Computed values

* monoclinic ZrO<sub>2</sub>, space group P21/c, with Si substituted on 6.25% of the cation sublattice, on a (001) polar-phase template at -2% epitaxial strain, in its own energetically favored orientation, one Zr<sub>30</sub>Si<sub>2</sub>O<sub>64</sub> quasirandom configuration: HSE06 on r²SCAN+rVV10 geometries (remark: not checked against measurements; the monoclinic phase is strongly distorted) total energy difference with respect to the Pca2_1 ferroelectric film -54.0 meV per formula unit
* t-Hf<sub>0.5</sub>Zr<sub>0.5</sub>O<sub>2</sub>:Ga (P42/nmc) with 6.25% Ga on the cation sublattice and 1.56% charge-compensating V_O on the O sublattice, on a (001) polar-phase template at -1% epitaxial strain, in its own energetically favored orientation, one Hf<sub>15</sub>Zr<sub>15</sub>Ga<sub>2</sub>O<sub>63</sub> quasirandom configuration: HSE06 on r²SCAN+rVV10 geometries (remark: the same calculation in r2SCAN+rVV10 missed its lab check) total energy difference with respect to the Pca2_1 ferroelectric film 14.4 meV per formula unit
* Ge-doped polar orthorhombic Hf<sub>0.5</sub>Zr<sub>0.5</sub>O<sub>2</sub> (Pca2₁) with Ge on 6.25% of cation sites, on a (111) polar-phase template at 0% epitaxial strain, in its own energetically favored orientation, one Hf<sub>15</sub>Zr<sub>15</sub>Ge<sub>2</sub>O<sub>64</sub> quasirandom configuration: HSE06 on r²SCAN+rVV10 geometries (remark: not checked against measurements) total energy difference with respect to the Pca2_1 ferroelectric film 0.0 meV per formula unit
* polar orthorhombic (Pca21) Hf0.5Zr0.5O2 with Ti on 6.25% of the cation sites, clamped to the polar phase's (001) plane at -1% biaxial strain, in its own lowest orientation, one quasi-random Hf15Zr15Ti2O64 cell: r²SCAN (remark: not checked against measurements) total energy difference with respect to the Pca2_1 ferroelectric film 0.0 meV per formula unit
* Ba-doped antipolar orthorhombic Pbca ZrO<sub>2</sub> with 3.12% Ba on the cation sites and 1.56% charge-compensating O vacancies on the O sites, on a (111) polar-phase template at -3% epitaxial strain, in its own energetically favored orientation, one Zr<sub>31</sub>BaO<sub>63</sub> quasirandom configuration: LDA (remark: not checked against measurements) total energy difference with respect to the Pca2_1 ferroelectric film -32.0 meV per formula unit
* Pca2₁ ZrO<sub>2</sub> with 6.25% Al on cation sites, compensated by vacancies on 1.56% of O sites, on a (001) polar-phase template at +1% epitaxial strain, in its own energetically favored orientation, one Zr<sub>30</sub>Al<sub>2</sub>O<sub>63</sub> quasirandom configuration: r²SCAN (remark: not checked against measurements) total energy difference with respect to the Pca2_1 ferroelectric film -4.4 meV per formula unit
* tetragonal (P42/nmc) ZrO2, clamped to the polar phase's (111) plane at 0% biaxial strain, in its own lowest orientation: r²SCAN+rVV10 (remark: this method missed its lab check) total energy difference with respect to the Pca2_1 ferroelectric film 27.8 meV per formula unit
* antipolar orthorhombic Pbca HfO<sub>2</sub>, epitaxially strained to the (111) plane of the polar phase at -2% biaxial strain, in its own lowest-energy orientation: LDA (remark: not checked against measurements) total energy difference with respect to the Pca2_1 ferroelectric film -24.5 meV per formula unit
* antipolar orthorhombic (Pbca) Hf0.5Zr0.5O2 with Gd on 6.25% of the cation sites and compensating vacancies on 1.56% of the O sites, clamped to the polar phase's (111) plane at +3% biaxial strain, in its own lowest orientation, one quasi-random Hf15Zr15Gd2O63 cell: HSE06 on r²SCAN+rVV10 geometries (remark: not checked against measurements) total energy difference with respect to the Pca2_1 ferroelectric film -6.7 meV per formula unit
* P42/nmc-phase HfO<sub>2</sub> with 1.56% O-site vacancies left uncompensated, sharing the in-plane lattice of the polar phase's (111) film at +2% biaxial strain, in the orientation where its own energy is lowest, Hf<sub>32</sub>O<sub>63</sub> computational cell: HSE06 on r²SCAN+rVV10 geometries (remark: the same calculation in r2SCAN+rVV10 missed its lab check; the tetragonal cell is distorted, and is tetragonal only on average) total energy difference with respect to the Pca2_1 ferroelectric film 48.6 meV per formula unit
* Pca2₁ Hf<sub>0.5</sub>Zr<sub>0.5</sub>O<sub>2</sub> with 6.25% Al on cation sites, compensated by vacancies on 1.56% of O sites, on a (111) polar-phase template at 0% epitaxial strain, in its own energetically favored orientation, one Hf<sub>15</sub>Zr<sub>15</sub>Al<sub>2</sub>O<sub>63</sub> quasirandom configuration: GGA-PBEsol (remark: not checked against measurements) total energy difference with respect to the Pca2_1 ferroelectric film 0.0 meV per formula unit
* monoclinic (P21/c) Hf0.5Zr0.5O2 with Ce on 6.25% of the cation sites, clamped to the polar phase's (001) plane at -1% biaxial strain, in its own lowest orientation, one quasi-random Hf15Zr15Ce2O64 cell: GGA-PBEsol (remark: not checked against measurements) total energy difference with respect to the Pca2_1 ferroelectric film -32.4 meV per formula unit
* monoclinic ZrO<sub>2</sub>, space group P21/c, with Ti substituted on 6.25% of the cation sublattice, on a (111) polar-phase template at +2% epitaxial strain, in its own energetically favored orientation, one Zr<sub>30</sub>Ti<sub>2</sub>O<sub>64</sub> quasirandom configuration: GGA-PBEsol (remark: not checked against measurements) total energy difference with respect to the Pca2_1 ferroelectric film -18.5 meV per formula unit
* t-HfO<sub>2</sub>:Ca (P42/nmc) with 3.12% Ca on the cation sublattice and 1.56% charge-compensating V_O on the O sublattice, on a (001) polar-phase template at -2% epitaxial strain, in its own energetically favored orientation, one Hf<sub>31</sub>CaO<sub>63</sub> quasirandom configuration: r²SCAN+rVV10 (remark: this method missed its lab check) total energy difference with respect to the Pca2_1 ferroelectric film 56.5 meV per formula unit
* t-HfO<sub>2</sub>:Al (P42/nmc) with 6.25% Al on the cation sublattice and 1.56% charge-compensating V_O on the O sublattice, on a (111) polar-phase template at 0% epitaxial strain, in its own energetically favored orientation, one Hf<sub>30</sub>Al<sub>2</sub>O<sub>63</sub> quasirandom configuration: r²SCAN+rVV10 (remark: this method missed its lab check; the tetragonal cell is distorted, and is tetragonal only on average) total energy difference with respect to the Pca2_1 ferroelectric film 21.5 meV per formula unit
* HfO<sub>2</sub> + 6.25 at.% Si (cation basis), orthorhombic Pbca, antipolar, on a (111) polar-phase template at +1% epitaxial strain, in its own energetically favored orientation, one Hf<sub>30</sub>Si<sub>2</sub>O<sub>64</sub> quasirandom configuration: r²SCAN+rVV10 (remark: not checked against measurements) total energy difference with respect to the Pca2_1 ferroelectric film 24.3 meV per formula unit